Calculated properties

r2SCAN+rVV10 gives the band of the bend of OH bonded to Hf (mixed with the Hf-O stretch of OH bonded to Hf; bend of OH bonded to Hf and Si; one mode per cell) at the reacting site after the step Hf-O-H* + SiCl4 → Hf-O-SiCl3* + HCl (earlier: HfCl4 binds at O-H and loses Cl as HCl, then H2O replaces the grafted group's Cl with OH, releasing HCl (three times)) on (101) surface of α-cristobalite SiO₂ with 4.9 Q³ silanols/nm² (in-plane cell area of 1.6 nm²) (remark: the product may have lower forms; less sure, as it couples to atoms that were held) a band composition (share of the assigned motion) of 35 %.